Simulation summary

| Crystal | Symmetry | System | Functional | Remark | Result |
|---|---|---|---|---|---|
| the gas-phase ion-pair formation e⁻ + BHFCl → BFCl⁺ + H⁻ + e⁻ | - | - | r2SCAN-D4//ωB97X-D3(BJ) | not checked against measurements | thermochemical onset at 0 K 11.63 eV |
| amorphous Al2O3 film surface with an areal OH density of 7.2/nm² | - | reaction OH* + MeSH → SMe* + H2O (MeSH = methanethiol), 1.11 nm² cell, gas at 10 Pa | transition-state theory on r2SCAN+rVV10 | this method missed its lab check on sticking probabilities; no saddle was found; one patch of a glass that a learned potential made; the product isn't quite the equation's; the slab has a lower form | log10 of net reaction events per site per second at 150 °C, disregarding competing reactions -3.9; log10 of net reaction events per site per second at 250 °C, disregarding competing reactions -3.0; log10 of net reaction events per site per second at 350 °C, disregarding competing reactions -2.3; log10 of net reaction events per site per second at 450 °C, disregarding competing reactions -1.8 |
| YB2C2 | #127 | r2SCAN structure | LAK + Boltzmann transport with a constant mean free path | not checked against measurements | transverse orbital magnetoresistance Δρ/ρ at Bλ = 100 T nm (averaged over three axes) 0.52 %; transverse orbital magnetoresistance Δρ/ρ at Bλ = 1000 T nm (averaged over three axes) 18 %; ordinary (orbital) longitudinal magnetoresistance averaged over three axes at a field–mean-free-path product of 100 T nm 0.21 %; ordinary (orbital) longitudinal magnetoresistance averaged over three axes at a field–mean-free-path product of 1000 T nm 8.0 % |
| α-gallium nitride | - | O_i, in its lowest form at each charge | r2SCAN | not checked against measurements | P_min (q = 0), lowest principal value of the elastic dipole tensor P_ij (P > 0 for expansion) 7.1 eV; second-largest principal component of the elastic dipole tensor for charge state 0 (positive if the defect expands the lattice) 12.6 eV; maximum eigenvalue of the elastic dipole tensor P_ij for q = 0 (positive = expansive) 19.1 eV |
| gas-phase dissociative ionization e⁻ + SiMe3(dmp) → SiMe3 + dmp⁺ (rearranged) + 2 e⁻ | - | dmp: 3-dimethylaminopropyl | r2SCAN-D4//ωB97X-D3(BJ) | not checked against measurements | thermochemical onset at 0 K 8.60 eV |
| clean Mo(110) | - | reaction [C4H9S]* + SiH2(NEt2)2 → NEt2* + [C4H9S]SiH2(NEt2) (SiH2(NEt2)2 = bis(diethylamino)silane) at a full inhibitor layer of butanethiol (bound by BuSH → C4H9S* + ½ H2; 5.9 per nm²), 1.54 nm² cell | optB88-vdW//r2SCAN+rVV10 | not checked against measurements; a structure isn't fully relaxed; from a constrained structure, not a true saddle | apparent barrier (transition state vs. separated reactants) 6.66 eV; surface reaction barrier starting from the adsorbed state 7.37 eV |
| reaction MgBr2⁺(g) → MgBr⁺(g) + Br(g) | - | - | ωB97M-V//ωB97X-D3(BJ) | not checked against measurements | 0 K dissociation energy 1.24 eV |
| single Cd atom on free-standing graphene with a mono-H-terminated divacancy (4 rim atoms, one H each) | - | - | r2SCAN+rVV10 | not checked against measurements | barrier to cross the sheet from its landing position 3.90 eV |
| amorphous TiO2 film surface with an areal OH density of 4.1/nm² | - | MoO2Cl2 adsorbed on a full inhibitor layer of butanethiol (bound by BuSH + OH* → C4H9S* + H2O; 2.7 per nm²), less one molecule per cell,, 1.46 nm² cell | HSE06-D3(BJ)//r2SCAN+rVV10 | not checked against measurements; includes a rearrangement of the surface; one patch of a glass that a learned potential made | adsorption energy for molecular (undissociated) adsorption, negative if favorable -1.50 eV |
| clean Si-Co-Si trilayer-terminated CoSi2(111) | - | surface Si atom (bonded to 3 Co and 3 Si, and to F of the adsorbate; 0.1 Å below the adsorbate-free surface's top heavy atom) beside reacted CF3 (split into CF2 (on Co and Si) and F (on Si)), coverage 0.91 per nm² | r2SCAN+rVV10 | other products may be lower | Si-Co bond length (min) 2.31 Å; largest bonded Si–Co distance 2.32 Å; minimum bond distance r_min(Si–Si) 2.57 Å; maximum bond distance r_max(Si–Si) 2.58 Å; Si–F bond length to the adsorbate 1.60 Å |
| gaseous CoCl2(NCMe) | - | name: (acetonitrile)dichlorocobalt | r2SCAN-D4//ωB97X-D3(BJ) | not checked against measurements; an electronic state is unsure | vertical detachment energy (VDE) of the anion as a loosely bound fragment complex 3.14 eV |
| silicon (100) surface in the 2×1 reconstruction with one chlorine atom bonded to each dimer atom | - | surface Si atom (bonded to Cl and 2 Si, and to O of the adsorbate; 1.9 Å below the adsorbate-free surface's top heavy atom) beside reacted butanal (inserted into a surface Si-Si bond), coverage 0.85 per nm² | HSE06 ΔSCF on r2SCAN+rVV10 geometries | other products may be lower | Si 2p3/2 core-electron binding energy (CEBE) from the adsorbate-free substrate's vacuum level on a scale anchored to one measured line 106.53 eV; E_B(Si 2p3/2) − E_B(substrate Si 2p3/2) 1.46 eV |
| gas-phase reaction Zr(NMe2)2(OH)2 → Zr(NMe2)2(OH) + OH | - | - | a collision-limit estimate on ωB97M(2)//PBE0-D3(BJ) | not checked against measurements | upper bound on log10(k∞/s⁻¹) at 200 °C -40.7; upper bound on log10(k∞/s⁻¹) at 300 °C -30.6; upper bound on log10(k∞/s⁻¹) at 400 °C -23.6 |
| Al7BN8 | #8 | Zr_Al, an ordered alloy, on the 4b site with 4 N neighbours at a mean 1.90 Å | HSE06 | a charge may not be stable; the carriers may be the host's own; a further charge may be stable; this method missed its lab check | minimum stable charge q_min -3 e |
| Pca2₁ Hf0.5Zr0.5O2 with 3.12% Co on cation sites, compensated by vacancies on 1.56% of O sites | - | stress-free, one quasi-random Zr16Hf15CoO63 cell, single domain, axis 1 the long one and 3 along the polarization as counted from fluorite | LDA | not checked against measurements; the gap is narrow, which makes responses unsure | C44 84 GPa; C55 86 GPa; C66 124 GPa |
| (001)-oriented LaNiO3/P4mm-BaTiO3/LaNiO3 heterostructure with NiO2-terminated electrodes under short-circuit boundary conditions | - | 17 cation planes thick, ending in BaO, cubic perovskite LaNiO3 strained to fit the film, abrupt single-domain model, at the interface that the polarization points toward | r2SCAN+rVV10 | not checked against measurements | number of contacts per unit area between film Ba and electrode Ni atoms 25.4 per nm²; shortest Ba(film)–Ni(electrode) distance 3.35 Å; mean contact distance between the film's barium and the electrode's nickel atoms 3.35 Å; number of contacts per unit area between film Ba and electrode La atoms 6.4 per nm²; shortest Ba(film)–La(electrode) distance 3.67 Å; mean contact distance between the film's barium and the electrode's lanthanum atoms 3.67 Å |